{"compound": "tetragonal NiPd4", "space_group": "#139", "system": "under uniaxial strain of -2% in the [110] direction", "method": "DFT (LDA)", "net magnetization [Bohr magnetons per atom]": 0.37}